Simulation summary

According to GGA-PBEsol, SnReTe4 [P2/m] has an E_form of 0.01 eV per atom.

At the rev-vdW-DF2 level, In4C2Ge [R3m] shows an E_form of 0.80 eV per atom.

According to LDA, Sn3Ge7 [R3m] (remark: doubtful: it includes the strain energy of another functional's geometry) has an E_form of 0.10 eV per atom.

At the r²SCAN level, AgSbSSe [R3m] shows an E_form of -0.12 eV per atom.